Calculated properties

MACE-MPA-0 (machine-learned potential) predicts that the (11-20) surface of ordered Ga0.5Sc0.5N (R3m) (slab thickness = 9.9 Å) has a γ_surf of 1.2 J m-2.
LDA predicts that the (11-20) surface of ordered ZnS0.4Te0.6 (R3m) (slab thickness = 8.2 Å) (remark: doubtful: it includes the strain energy of another functional's geometry) has a γ_surf of 0.3 J m-2.
GGA-PBEsol gives the (100) surface of C54 TiGe2 (Fddd) (6.3 Å film) a γ_surf of 1.8 J m-2.
r²SCAN predicts that the (11-20) surface of 3R-CuInO2 (slab thickness = 10.1 Å) has a γ_surf of 1.1 J m-2.
rVV10 gives the (11-20) surface of RuIr (P-6m2) (8.2 Å film) (remark: doubtful: it includes the strain energy of another functional's geometry) a γ_surf of 3.4 J m-2.
BLYP predicts that the (010) surface of Fe3Al2Si3 (P-1) (slab thickness = 11.8 Å) (remark: doubtful: it includes the strain energy of another functional's geometry) has a γ_surf of 1.1 J m-2.
PBE+D3 predicts that the (110) surface of rock-salt CsF (slab thickness = 8.5 Å) has a γ_surf of 0.4 J m-2.
RPBE gives the (10-10) surface of CoCu (P63/mmc) (slab thickness = 4.3 Å) (remark: doubtful: it includes the strain energy of another functional's geometry) a γ_surf of 2.0 J m-2.
LDA predicts that the (10-10) surface of ZnGeN2 (R-3m) (slab thickness = 4.3 Å) (remark: doubtful: it includes the strain energy of another functional's geometry) has a γ_surf of 2.1 J m-2.
SevenNet-0 (machine-learned potential) gives the (110) surface of rock-salt TaC (Fm-3m) (9.4 Å film) a γ_surf of 2.8 J m-2. In experiments on TaC (phase not stated), the mean surface energy is 1.29 J/m² (1373 K).
r2SCAN+SOC predicts that the (001) surface of CoWP (Pnma) (slab thickness = 6.7 Å) (remark: doubtful: it includes the strain energy of another functional's geometry) has a γ_surf of 2.6 J m-2.
rev-vdW-DF2 gives the (110) surface of zinc-blende BP (F-43m) (slab thickness = 11.2 Å) (remark: doubtful: it includes the strain energy of another functional's geometry) a γ_surf of 2.2 J m-2.
ADP (force field) gives the (110) surface of Nb (slab thickness = 11.5 Å) a γ_surf of 1.6 J m-2. When Nb (Im-3m) is measured, the mean surface energy is 2.1 J/m² (high temperature, near melting point).
GGA-PBEsol predicts that the (110) surface of Ni2AuSn (Fm-3m) (slab thickness = 4.3 Å) has a γ_surf of 1.3 J m-2.
GGA-PBEsol gives the (100) surface of ordered Sc0.75Al0.25N (I4/mmm) (slab thickness = 11.0 Å) a γ_surf of 1.2 J m-2.
LDA predicts that the (11-20) surface of Ge6SiC (P3m1) (slab thickness = 9.5 Å) (remark: doubtful: it includes the strain energy of another functional's geometry) has a γ_surf of 0.9 J m-2.